Computed values

crystal & symmetry & measured & functional & theoretical band-gap energy [eV] \\
\hline
TlCd5O(OH)6F5 & Pm & - & HSE06 & 2.75 \\
Cs2Au2Sn & I4_1/amd & - & r2SCAN & 0.57 \\
Mn2NF & Cmmm & - & r2SCAN & 0.00 \\
InWO3 & P-1 & - & r2SCAN & 1.78 \\
LaHfNbO5 & P2/c & - & r2SCAN & 0.00 \\
Cs4CuAlTe4 & I222 & - & r2SCAN & 2.12 \\
LaCu7O12 & Im-3 & - & HSE06 & 1.81 \\
Ta2Ge & I4/mcm & Ta2Ge (phase not stated): band gap = 0 eV (a metal, no gap) & r2SCAN & 0.00 \\